Relaxed structures from a DFT study of a neutral N atom on Si's site in Br-covered Si(001)-2×1

They can include metastable forms and reference structures, such as a clean host or a free molecule. Learned potentials proposed many of the starting structures, and made any amorphous part.

A slab (Br16H32NSi223, net moment 1 μB), relaxed in r2SCAN+rVV10 with the first 64 atoms held:
272
Lattice="15.3748 0 0 0 15.3748 0 0 0 32.5" pbc="T T F"
H 1.133 1.922 6
H 2.711 1.922 6
H 4.977 1.922 6
H 6.554 1.922 6
H 8.82 1.922 6
H 10.398 1.922 6
H 12.664 1.922 6
H 14.242 1.922 6
H 1.133 5.766 6
H 2.711 5.766 6
H 4.977 5.766 6
H 6.554 5.766 6
H 8.82 5.766 6
H 10.398 5.766 6
H 12.664 5.766 6
H 14.242 5.766 6
H 1.133 9.609 6
H 2.711 9.609 6
H 4.977 9.609 6
H 6.554 9.609 6
H 8.82 9.609 6
H 10.398 9.609 6
H 12.664 9.609 6
H 14.242 9.609 6
H 1.133 13.453 6
H 2.711 13.453 6
H 4.977 13.453 6
H 6.554 13.453 6
H 8.82 13.453 6
H 10.398 13.453 6
H 12.664 13.453 6
H 14.242 13.453 6
Si 0 1.922 6.968
Si 3.844 1.922 6.968
Si 7.687 1.922 6.968
Si 11.531 1.922 6.968
Si 0 5.766 6.968
Si 3.844 5.766 6.968
Si 7.687 5.766 6.968
Si 11.531 5.766 6.968
Si 0 9.609 6.968
Si 3.844 9.609 6.968
Si 7.687 9.609 6.968
Si 11.531 9.609 6.968
Si 0 13.453 6.968
Si 3.844 13.453 6.968
Si 7.687 13.453 6.968
Si 11.531 13.453 6.968
Si 0 0 8.327
Si 3.844 0 8.327
Si 7.687 0 8.327
Si 11.531 0 8.327
Si 0 3.844 8.327
Si 3.844 3.844 8.327
Si 7.687 3.844 8.327
Si 11.531 3.844 8.327
Si 0 7.687 8.327
Si 3.844 7.687 8.327
Si 7.687 7.687 8.327
Si 11.531 7.687 8.327
Si 0 11.531 8.327
Si 3.844 11.531 8.327
Si 7.687 11.531 8.327
Si 11.531 11.531 8.327
Si 1.923 0.006 9.683
Si 9.611 -0.002 9.676
Si 13.452 0.004 9.688
Si 5.765 3.846 9.684
Si 9.61 3.846 9.678
Si 13.451 3.85 9.689
Si 1.924 3.85 9.683
Si 1.923 7.689 9.683
Si 5.766 7.688 9.685
Si 9.609 7.688 9.679
Si 13.452 7.689 9.688
Si 1.926 11.519 9.69
Si 5.764 11.528 9.685
Si 9.611 11.528 9.679
Si 13.449 11.52 9.695
Si 5.764 15.373 9.682
Si 1.925 1.933 11.042
Si 5.761 1.921 11.036
Si 9.613 1.921 11.025
Si 1.927 5.774 11.042
Si 5.768 5.768 11.045
Si 9.607 5.767 11.033
Si 5.764 9.607 11.047
Si 9.61 9.607 11.037
Si 1.92 13.452 11.029
Si 5.764 13.452 11.04
Si 9.61 13.452 11.028
Si 13.453 13.451 11.041
Si 13.452 1.931 11.05
Si 13.448 5.773 11.052
Si 1.938 9.594 11.062
Si 13.437 9.595 11.071
Si 0.007 1.939 12.403
Si 3.846 1.935 12.405
Si 7.693 1.91 12.373
Si 11.519 1.931 12.4
Si 0.006 5.777 12.398
Si 3.847 5.774 12.407
Si 7.694 5.764 12.396
Si 11.515 5.772 12.405
Si 0.006 9.609 12.406
Si 3.866 9.579 12.441
Si 7.693 9.614 12.392
Si 11.497 9.58 12.438
Si 11.525 13.449 12.389
Si 0.006 13.46 12.393
Si 3.834 13.451 12.388
Si 7.693 13.451 12.387
Si 0.009 0.011 13.748
Si 3.829 0.001 13.74
Si 11.524 -0.001 13.74
Si 7.697 3.824 13.727
Si 7.698 7.695 13.747
Si 7.696 11.534 13.748
Si 7.697 15.372 13.739
Si 0.011 3.866 13.764
Si 3.849 3.864 13.768
Si 11.512 3.858 13.761
Si 3.895 7.648 13.831
Si 11.465 7.65 13.826
Si 0.01 7.69 13.766
Si 0.008 11.54 13.753
Si 3.835 11.533 13.752
Si 11.515 11.531 13.754
Si 1.921 0.017 15.123
Si 13.451 0.017 15.081
Si 9.585 3.84 15.126
Si 1.933 3.87 15.134
Si 5.796 3.853 15.097
Si 13.444 3.87 15.092
Si 1.936 7.698 15.138
Si 13.439 7.696 15.097
Si 1.922 11.546 15.128
Si 5.766 11.53 15.084
Si 9.603 11.527 15.13
Si 13.448 11.546 15.086
Si 5.761 15.365 15.067
Si 9.613 15.363 15.11
Si 5.864 7.618 15.197
Si 9.515 7.624 15.23
Si 5.765 1.913 16.404
Si 13.449 1.943 16.428
Si 13.38 5.788 16.448
Si 5.776 9.614 16.44
Si 13.445 9.627 16.436
Si 5.763 13.458 16.426
Si 13.45 13.472 16.43
Si 1.924 1.943 16.487
Si 9.608 1.91 16.465
Si 1.993 5.79 16.504
Si 1.925 9.628 16.496
Si 9.591 9.612 16.506
Si 1.92 13.472 16.489
Si 9.606 13.457 16.488
Si 6.106 5.662 16.584
Si 9.283 5.654 16.611
N 7.684 5.338 17.475
Si 3.882 1.952 17.803
Si 7.655 1.976 17.778
Si 11.553 1.953 17.807
Si 15.343 1.952 17.81
Si 4.029 5.791 17.82
Si 11.409 5.783 17.816
Si 15.342 5.798 17.807
Si 3.881 9.635 17.82
Si 11.552 9.635 17.821
Si 15.34 9.636 17.816
Si 7.649 9.686 17.833
Si 3.873 13.48 17.813
Si 7.652 13.513 17.809
Si 11.559 13.48 17.815
Si 15.341 13.48 17.814
Si 7.665 4.093 18.825
Si 3.887 0.035 19.163
Si 11.571 0.036 19.165
Si 15.327 0.031 19.165
Si 7.636 0.068 19.157
Si 3.888 3.881 19.159
Si 11.577 3.879 19.168
Si 15.329 3.881 19.159
Si 3.906 7.717 19.177
Si 11.551 7.713 19.171
Si 15.325 7.717 19.172
Si 3.889 11.563 19.173
Si 7.637 11.607 19.183
Si 11.575 11.564 19.176
Si 15.327 11.56 19.171
Si 7.619 7.863 19.265
Si 9.54 3.982 20.298
Si 1.919 0.037 20.426
Si 9.597 0.067 20.418
Si 1.919 3.889 20.42
Si 1.924 7.721 20.425
Si 1.92 11.565 20.432
Si 9.606 11.596 20.436
Si 5.843 3.988 20.467
Si 9.602 7.766 20.451
Si 13.449 0.044 20.61
Si 5.767 0.065 20.603
Si 13.458 3.892 20.606
Si 13.441 7.723 20.611
Si 5.761 11.595 20.625
Si 13.454 11.573 20.622
Si 5.748 7.781 20.655
Si 1.911 1.969 21.74
Si 9.542 2.045 21.661
Si 9.592 5.829 21.734
Si 1.917 5.806 21.753
Si 1.926 9.646 21.758
Si 9.605 9.69 21.778
Si 1.92 13.49 21.752
Si 9.602 13.523 21.754
Si 5.804 2.046 21.906
Si 13.448 1.975 21.99
Si 5.769 5.827 21.98
Si 13.451 5.809 22.006
Si 5.754 9.696 22.044
Si 13.448 9.65 22.01
Si 5.763 13.521 22.006
Si 13.455 13.504 22.007
Si 0.09 1.975 23.241
Si 3.775 2.013 23.173
Si 7.772 2.001 23.209
Si 11.389 2.023 23.154
Si 0.095 5.813 23.247
Si 3.752 5.818 23.227
Si 7.776 5.829 23.233
Si 11.421 5.825 23.221
Si 0.097 9.653 23.244
Si 0.1 13.51 23.248
Si 3.746 13.506 23.239
Si 7.778 13.514 23.245
Si 11.432 13.518 23.233
Si 3.736 9.678 23.269
Si 7.78 9.68 23.265
Si 11.437 9.683 23.262
Si 0.747 0.064 24.444
Si 3.168 0.086 24.402
Si 8.399 0.077 24.421
Si 10.806 0.094 24.381
Si 0.723 3.892 24.45
Si 3.136 3.898 24.431
Si 8.395 3.909 24.44
Si 10.803 3.911 24.428
Si 10.811 7.747 24.442
Si 0.72 7.734 24.457
Si 3.135 7.737 24.452
Si 8.398 7.746 24.453
Si 0.7 11.584 24.455
Si 3.11 11.6 24.473
Si 8.402 11.602 24.47
Si 10.815 11.609 24.47
Br 3.935 0.077 26.487
Br 7.729 0.096 26.539
Br 11.614 0.14 26.45
Br 3.878 3.881 26.524
Br 7.669 3.905 26.538
Br 11.567 3.907 26.512
Br 3.871 7.722 26.547
Br 11.556 7.74 26.535
Br 15.319 11.568 26.543
Br 0.07 0.042 26.559
Br 0.005 3.883 26.552
Br 7.679 7.74 26.554
Br 15.369 7.726 26.555
Br 3.832 11.596 26.573
Br 7.654 11.612 26.561
Br 11.53 11.636 26.573

A slab (Br16H32NSi223, net moment 1 μB), relaxed in r2SCAN+rVV10 with the first 64 atoms held:
272
Lattice="15.3748 0 0 0 15.3748 0 0 0 32.5" pbc="T T F"
H 1.133 1.922 6
H 2.711 1.922 6
H 4.977 1.922 6
H 6.554 1.922 6
H 8.82 1.922 6
H 10.398 1.922 6
H 12.664 1.922 6
H 14.242 1.922 6
H 1.133 5.766 6
H 2.711 5.766 6
H 4.977 5.766 6
H 6.554 5.766 6
H 8.82 5.766 6
H 10.398 5.766 6
H 12.664 5.766 6
H 14.242 5.766 6
H 1.133 9.609 6
H 2.711 9.609 6
H 4.977 9.609 6
H 6.554 9.609 6
H 8.82 9.609 6
H 10.398 9.609 6
H 12.664 9.609 6
H 14.242 9.609 6
H 1.133 13.453 6
H 2.711 13.453 6
H 4.977 13.453 6
H 6.554 13.453 6
H 8.82 13.453 6
H 10.398 13.453 6
H 12.664 13.453 6
H 14.242 13.453 6
Si 0 1.922 6.968
Si 3.844 1.922 6.968
Si 7.687 1.922 6.968
Si 11.531 1.922 6.968
Si 0 5.766 6.968
Si 3.844 5.766 6.968
Si 7.687 5.766 6.968
Si 11.531 5.766 6.968
Si 0 9.609 6.968
Si 3.844 9.609 6.968
Si 7.687 9.609 6.968
Si 11.531 9.609 6.968
Si 0 13.453 6.968
Si 3.844 13.453 6.968
Si 7.687 13.453 6.968
Si 11.531 13.453 6.968
Si 0 0 8.327
Si 3.844 0 8.327
Si 7.687 0 8.327
Si 11.531 0 8.327
Si 0 3.844 8.327
Si 3.844 3.844 8.327
Si 7.687 3.844 8.327
Si 11.531 3.844 8.327
Si 0 7.687 8.327
Si 3.844 7.687 8.327
Si 7.687 7.687 8.327
Si 11.531 7.687 8.327
Si 0 11.531 8.327
Si 3.844 11.531 8.327
Si 7.687 11.531 8.327
Si 11.531 11.531 8.327
Si 1.922 0 9.675
Si 5.768 0 9.683
Si 9.607 0 9.677
Si 13.453 0 9.681
Si 1.922 3.843 9.673
Si 13.453 3.843 9.679
Si 5.785 3.875 9.709
Si 9.59 3.876 9.704
Si 1.922 7.687 9.672
Si 5.764 7.688 9.682
Si 9.611 7.687 9.676
Si 13.453 7.687 9.678
Si 1.922 11.531 9.673
Si 5.785 11.5 9.708
Si 9.59 11.498 9.704
Si 13.453 11.532 9.679
Si 1.924 1.923 11.024
Si 5.77 1.932 11.033
Si 9.606 1.932 11.021
Si 13.452 1.923 11.036
Si 1.924 5.767 11.021
Si 13.452 5.767 11.031
Si 1.924 9.608 11.021
Si 13.452 9.608 11.031
Si 5.77 13.443 11.033
Si 9.606 13.442 11.021
Si 1.924 13.452 11.024
Si 13.452 13.452 11.036
Si 5.812 5.817 11.098
Si 9.56 5.818 11.089
Si 5.811 9.559 11.097
Si 9.561 9.556 11.089
Si 0.007 1.922 12.381
Si 3.842 1.925 12.381
Si 11.521 1.925 12.381
Si 7.695 1.969 12.38
Si 0.007 5.766 12.377
Si 3.842 5.772 12.373
Si 11.521 5.772 12.373
Si 0.007 9.608 12.377
Si 3.842 9.603 12.373
Si 11.52 9.603 12.373
Si 3.842 13.45 12.381
Si 7.695 13.406 12.38
Si 11.521 13.45 12.381
Si 0.007 13.452 12.381
Si 7.691 6.023 12.56
Si 7.69 9.353 12.558
Si 0.011 -0.001 13.733
Si 3.837 0 13.731
Si 7.699 0 13.72
Si 11.519 0 13.731
Si 0.011 3.845 13.732
Si 3.842 3.85 13.73
Si 7.698 3.938 13.729
Si 11.514 3.85 13.731
Si 0.012 7.687 13.728
Si 3.936 7.688 13.722
N 7.69 7.686 13.714
Si 11.428 7.687 13.72
Si 7.698 11.436 13.729
Si 0.011 11.529 13.732
Si 3.842 11.525 13.731
Si 11.514 11.525 13.73
Si 6.038 7.687 14.857
Si 9.348 7.686 14.9
Si 13.409 7.687 15.046
Si 1.925 0 15.106
Si 5.773 0 15.058
Si 9.604 0 15.101
Si 13.452 0 15.063
Si 1.927 3.846 15.102
Si 5.777 3.845 15.062
Si 9.599 3.845 15.105
Si 13.449 3.846 15.059
Si 1.971 7.687 15.087
Si 1.927 11.529 15.102
Si 5.777 11.529 15.062
Si 9.599 11.529 15.104
Si 13.449 11.528 15.059
Si 5.832 5.819 16.32
Si 5.831 9.555 16.32
Si 5.774 1.921 16.403
Si 13.452 1.924 16.406
Si 9.549 5.818 16.381
Si 13.446 5.774 16.396
Si 9.548 9.555 16.38
Si 13.445 9.601 16.396
Si 5.774 13.454 16.403
Si 13.452 13.451 16.406
Si 1.926 1.924 16.466
Si 9.605 1.921 16.464
Si 1.933 5.774 16.455
Si 1.933 9.6 16.455
Si 1.926 13.451 16.466
Si 9.604 13.453 16.464
Si 3.92 5.802 17.728
Si 11.522 5.801 17.731
Si 3.919 9.572 17.728
Si 11.521 9.573 17.73
Si 3.884 1.923 17.785
Si 7.658 1.92 17.795
Si 11.558 1.924 17.785
Si 15.345 1.924 17.788
Si 7.658 5.765 17.781
Si 15.345 5.774 17.777
Si 7.657 9.61 17.78
Si 15.345 9.601 17.776
Si 3.884 13.451 17.785
Si 7.658 13.454 17.795
Si 11.558 13.45 17.785
Si 15.345 13.451 17.788
Si 3.897 0 19.141
Si 11.574 0 19.142
Si 15.331 0 19.142
Si 7.644 3.847 19.142
Si 3.917 3.87 19.104
Si 11.554 3.87 19.106
Si 15.332 3.852 19.134
Si 3.904 7.687 19.128
Si 7.644 7.687 19.138
Si 11.565 7.687 19.129
Si 15.331 7.687 19.141
Si 3.916 11.504 19.104
Si 7.644 11.527 19.142
Si 11.554 11.504 19.106
Si 15.332 11.522 19.134
Si 7.644 0 19.151
Si 1.928 0 20.398
Si 9.612 0 20.411
Si 9.611 3.849 20.403
Si 1.941 3.861 20.373
Si 1.932 7.687 20.391
Si 9.608 7.687 20.405
Si 1.941 11.513 20.373
Si 9.61 11.525 20.403
Si 5.767 0 20.595
Si 13.451 0 20.585
Si 5.768 3.85 20.585
Si 13.439 3.859 20.562
Si 5.771 7.687 20.589
Si 13.446 7.687 20.578
Si 5.768 11.524 20.585
Si 13.438 11.515 20.562
Si 1.936 1.935 21.705
Si 9.614 1.926 21.73
Si 1.931 5.768 21.719
Si 9.61 5.767 21.733
Si 1.931 9.607 21.719
Si 9.61 9.607 21.733
Si 1.936 13.439 21.705
Si 9.614 13.448 21.73
Si 5.767 1.927 21.979
Si 13.446 1.933 21.96
Si 5.769 5.767 21.983
Si 13.449 5.767 21.972
Si 5.769 9.607 21.983
Si 13.449 9.607 21.972
Si 5.767 13.447 21.978
Si 13.445 13.441 21.96
Si 0.1 1.934 23.185
Si 3.747 1.926 23.212
Si 7.786 1.926 23.217
Si 11.439 1.925 23.219
Si 0.099 5.766 23.202
Si 3.749 5.766 23.217
Si 7.786 5.766 23.223
Si 11.436 5.766 23.222
Si 0.099 9.608 23.202
Si 3.749 9.608 23.217
Si 7.786 9.608 23.224
Si 11.436 9.608 23.222
Si 0.099 13.44 23.185
Si 3.747 13.448 23.211
Si 7.786 13.448 23.217
Si 11.438 13.449 23.219
Si 0.708 0 24.385
Si 3.12 0 24.409
Si 8.403 0 24.421
Si 10.818 0 24.425
Si 0.714 3.845 24.414
Si 3.126 3.845 24.425
Si 8.405 3.844 24.432
Si 10.818 3.844 24.432
Si 0.714 7.687 24.415
Si 3.126 7.687 24.426
Si 8.404 7.687 24.434
Si 10.817 7.687 24.433
Si 0.715 11.53 24.414
Si 3.126 11.53 24.425
Si 8.405 11.53 24.432
Si 10.817 11.53 24.432
Br 3.836 0 26.512
Br 7.66 -0.001 26.515
Br 11.535 0 26.527
Br 15.329 -0.001 26.475
Br 3.855 3.844 26.523
Br 7.668 3.842 26.527
Br 11.546 3.845 26.53
Br 15.345 3.841 26.507
Br 3.854 7.688 26.524
Br 7.668 7.686 26.529
Br 11.547 7.688 26.531
Br 15.346 7.686 26.508
Br 3.855 11.532 26.523
Br 7.668 11.531 26.528
Br 11.547 11.53 26.53
Br 15.345 11.533 26.507

A slab (Br16H32NSi223, net moment 1 μB), relaxed in r2SCAN+rVV10 with the first 64 atoms held:
272
Lattice="15.3748 0 0 0 15.3748 0 0 0 32.5" pbc="T T F"
H 1.133 1.922 6
H 2.711 1.922 6
H 4.977 1.922 6
H 6.554 1.922 6
H 8.82 1.922 6
H 10.398 1.922 6
H 12.664 1.922 6
H 14.242 1.922 6
H 1.133 5.766 6
H 2.711 5.766 6
H 4.977 5.766 6
H 6.554 5.766 6
H 8.82 5.766 6
H 10.398 5.766 6
H 12.664 5.766 6
H 14.242 5.766 6
H 1.133 9.609 6
H 2.711 9.609 6
H 4.977 9.609 6
H 6.554 9.609 6
H 8.82 9.609 6
H 10.398 9.609 6
H 12.664 9.609 6
H 14.242 9.609 6
H 1.133 13.453 6
H 2.711 13.453 6
H 4.977 13.453 6
H 6.554 13.453 6
H 8.82 13.453 6
H 10.398 13.453 6
H 12.664 13.453 6
H 14.242 13.453 6
Si 0 1.922 6.968
Si 3.844 1.922 6.968
Si 7.687 1.922 6.968
Si 11.531 1.922 6.968
Si 0 5.766 6.968
Si 3.844 5.766 6.968
Si 7.687 5.766 6.968
Si 11.531 5.766 6.968
Si 0 9.609 6.968
Si 3.844 9.609 6.968
Si 7.687 9.609 6.968
Si 11.531 9.609 6.968
Si 0 13.453 6.968
Si 3.844 13.453 6.968
Si 7.687 13.453 6.968
Si 11.531 13.453 6.968
Si 0 0 8.327
Si 3.844 0 8.327
Si 7.687 0 8.327
Si 11.531 0 8.327
Si 0 3.844 8.327
Si 3.844 3.844 8.327
Si 7.687 3.844 8.327
Si 11.531 3.844 8.327
Si 0 7.687 8.327
Si 3.844 7.687 8.327
Si 7.687 7.687 8.327
Si 11.531 7.687 8.327
Si 0 11.531 8.327
Si 3.844 11.531 8.327
Si 7.687 11.531 8.327
Si 11.531 11.531 8.327
Si 1.925 0 9.676
Si 5.774 0 9.69
Si 9.609 0 9.682
Si 13.456 0 9.684
Si 1.923 3.839 9.672
Si 13.455 3.844 9.682
Si 5.776 3.851 9.688
Si 9.588 3.892 9.721
Si 1.921 7.687 9.672
Si 5.756 7.688 9.669
Si 9.615 7.687 9.673
Si 13.454 7.687 9.681
Si 1.923 11.536 9.672
Si 5.776 11.524 9.688
Si 9.588 11.482 9.721
Si 13.455 11.531 9.682
Si 1.939 1.921 11.027
Si 5.789 1.931 11.042
Si 9.621 1.938 11.027
Si 13.467 1.923 11.04
Si 1.912 5.761 11.015
Si 5.766 5.785 11.041
Si 13.446 5.767 11.038
Si 1.912 9.614 11.015
Si 5.766 9.59 11.041
Si 13.446 9.608 11.038
Si 5.789 13.444 11.042
Si 9.621 13.437 11.027
Si 1.939 13.453 11.028
Si 13.467 13.452 11.04
Si 9.545 5.849 11.119
Si 9.545 9.526 11.119
Si 0.025 1.922 12.387
Si 3.859 1.925 12.385
Si 11.54 1.927 12.389
Si 7.719 1.994 12.394
Si 0.009 5.764 12.383
Si 3.829 5.766 12.364
Si 11.524 5.778 12.395
Si 0.008 9.61 12.383
Si 3.829 9.609 12.364
Si 11.524 9.597 12.396
Si 7.719 13.38 12.394
Si 11.54 13.448 12.389
Si 0.025 13.453 12.387
Si 3.859 13.451 12.386
Si 7.588 6.093 12.512
Si 7.588 9.282 12.512
N 7.27 7.687 13.383
Si 0.039 0 13.742
Si 3.865 0 13.738
Si 7.731 0 13.727
Si 11.548 0 13.74
Si 0.038 3.844 13.74
Si 3.865 3.852 13.733
Si 11.546 3.851 13.744
Si 7.719 3.996 13.74
Si 0.071 7.687 13.734
Si 3.896 7.688 13.708
Si 7.719 11.378 13.74
Si 0.038 11.53 13.74
Si 3.866 11.524 13.733
Si 11.546 11.524 13.744
Si 11.591 7.688 13.755
Si 6.024 7.687 14.733
Si 1.956 0 15.115
Si 5.806 0 15.064
Si 9.638 0 15.114
Si 13.484 0 15.075
Si 1.959 3.846 15.111
Si 5.804 3.844 15.068
Si 13.485 3.845 15.076
Si 9.637 3.864 15.117
Si 1.994 7.687 15.103
Si 13.527 7.687 15.084
Si 1.959 11.529 15.111
Si 5.804 11.53 15.068
Si 9.637 11.511 15.117
Si 13.485 11.53 15.076
Si 9.788 7.687 15.219
Si 5.908 5.839 16.284
Si 5.908 9.535 16.284
Si 5.816 1.921 16.411
Si 13.494 1.923 16.422
Si 13.519 5.765 16.425
Si 13.518 9.61 16.425
Si 5.816 13.454 16.411
Si 13.494 13.452 16.422
Si 1.966 1.924 16.476
Si 9.646 1.929 16.47
Si 1.991 5.772 16.468
Si 9.694 5.757 16.51
Si 1.99 9.603 16.468
Si 9.693 9.618 16.51
Si 9.646 13.446 16.47
Si 1.966 13.451 16.476
Si 3.997 5.813 17.716
Si 3.997 9.561 17.717
Si 0.016 1.923 17.805
Si 3.928 1.924 17.793
Si 7.703 1.923 17.803
Si 11.603 1.925 17.803
Si 0.041 5.767 17.805
Si 7.719 5.774 17.784
Si 11.645 5.76 17.829
Si 0.041 9.608 17.805
Si 7.719 9.601 17.784
Si 11.644 9.614 17.829
Si 11.603 13.449 17.803
Si 0.016 13.452 17.805
Si 3.929 13.451 17.793
Si 7.703 13.452 17.803
Si 3.983 3.879 19.103
Si 7.7 3.852 19.148
Si 3.967 7.687 19.133
Si 3.983 11.496 19.103
Si 7.7 11.522 19.148
Si 0.008 0 19.161
Si 3.947 0 19.152
Si 7.696 0 19.16
Si 11.624 0 19.157
Si 0.021 3.846 19.162
Si 11.646 3.837 19.175
Si 0.018 7.687 19.163
Si 7.706 7.687 19.152
Si 11.644 7.687 19.175
Si 0.021 11.529 19.162
Si 11.646 11.538 19.175
Si 1.984 0 20.415
Si 9.662 0 20.425
Si 9.668 3.849 20.419
Si 2.013 3.862 20.387
Si 1.999 7.687 20.405
Si 9.669 7.687 20.425
Si 2.013 11.512 20.387
Si 9.668 11.526 20.419
Si 5.822 0 20.604
Si 13.506 0 20.606
Si 13.523 3.84 20.618
Si 5.829 3.851 20.594
Si 5.831 7.687 20.599
Si 13.52 7.687 20.618
Si 5.828 11.524 20.594
Si 13.523 11.534 20.617
Si 2.003 1.936 21.723
Si 9.668 1.926 21.747
Si 1.996 5.768 21.735
Si 1.996 9.607 21.735
Si 2.003 13.439 21.723
Si 9.668 13.449 21.747
Si 9.67 5.766 21.752
Si 9.67 9.609 21.752
Si 5.828 1.927 21.988
Si 13.518 1.919 22.003
Si 5.831 5.767 21.994
Si 13.518 5.764 22.006
Si 5.831 9.607 21.994
Si 13.518 9.611 22.006
Si 5.829 13.447 21.988
Si 13.518 13.456 22.003
Si 0.175 1.927 23.216
Si 3.815 1.926 23.228
Si 7.843 1.925 23.234
Si 11.496 1.923 23.238
Si 0.17 5.765 23.228
Si 3.814 5.766 23.233
Si 7.845 5.766 23.24
Si 11.497 5.765 23.242
Si 0.17 9.609 23.228
Si 3.814 9.608 23.233
Si 7.845 9.609 23.24
Si 11.497 9.609 23.242
Si 0.175 13.447 23.216
Si 3.815 13.449 23.228
Si 7.843 13.45 23.234
Si 11.495 13.451 23.238
Si 0.794 0 24.419
Si 3.201 0 24.432
Si 8.457 0 24.442
Si 10.871 0 24.444
Si 0.786 3.843 24.438
Si 3.196 3.844 24.442
Si 8.462 3.844 24.449
Si 0.786 7.687 24.439
Si 3.196 7.687 24.444
Si 0.786 11.531 24.438
Si 3.196 11.53 24.442
Si 8.462 11.531 24.449
Si 10.875 3.843 24.451
Si 8.463 7.687 24.45
Si 10.876 7.687 24.452
Si 10.875 11.531 24.451
Br 0.037 -0.002 26.507
Br 3.924 -0.001 26.532
Br 7.726 0 26.539
Br 11.598 0.001 26.543
Br 0.043 3.842 26.531
Br 3.927 3.844 26.539
Br 7.731 3.842 26.546
Br 11.607 3.842 26.548
Br 0.043 7.686 26.532
Br 3.926 7.687 26.541
Br 7.731 7.687 26.547
Br 11.607 7.688 26.549
Br 0.043 11.533 26.531
Br 3.927 11.533 26.539
Br 7.731 11.531 26.546
Br 11.606 11.532 26.548
